Calculated properties

Sn2GeSi in P-4m2, +0.5% biaxial strain in the (001) plane
functional: MACE-MPA-0 (machine-learned potential)
strain-induced change in total energy: 0.312 meV/atom
average in-plane stress (tensile positive): 0.360 GPa